First-principles data

r²SCAN+rVV10 run on BiSbSTeSe in Cm finished: enthalpy of mixing ΔH_mix from the C2/m end members BiSbSTe2 and BiSbSSe2 = 7.890 meV per atom
DFT (r2SCAN) run on intermetallic Pt2CoAl3 in P4/mmm finished: density of states within about 0.2 eV of the Fermi energy = 0.483 states/eV per atom
optB86b-vdW run on titanium niobium silicide Ti3Nb3Si4 in Amm2 (remark: doubtful: it includes the strain energy of another functional's geometry) finished: E_f = -0.75 eV/atom
hybrid DFT (HSE06) run on ordered WSe1.25Te0.75 in P3m1 finished: calculated energy gap = 0.86 eV
hybrid DFT (HSE06) run on GaAgPH in P3m1 finished: calculated energy gap = 0.99 eV
DFT (PBEsol) run on GeS2 in I-42d, under biaxial strain of -1.2% in the (110) plane finished: strain energy E_s = 0.893 meV per atom, average in-plane stress (tensile positive) = -0.510 GPa
DFT (LDA) run on intermetallic YNi4Sn in Cmmm finished: density of states within about 0.2 eV of the Fermi energy = 0.740 states/eV per atom
DFT (r2SCAN) run on Al2InB2N5 in Imm2, +1.5% axial strain in the [001] direction finished: strain energy E_s = 2.325 meV per atom, uniaxial stress (+ tensile, − compressive) = 5.464 GPa
TASK run on cobalt nickel gallium germanide CoNi3Ga4Ge4 in I-42m, -3.6% axial strain in the [110] direction finished: density of states within about 0.4 eV of the Fermi energy = 0.424 states/eV per atom
MACE-MPA-0 (machine-learned potential) run on cobalt indium silicide CoInSi in P2_1/m finished: B_0 = 101 GPa
vdW-DF3-opt2 run on Ti4CN3 in R-3m finished: E_f = -1.74 eV/atom
hybrid DFT (HSE06) run on intermetallic Ti2NbFe2Pd in I4/mmm finished: E_f = -0.03 eV/atom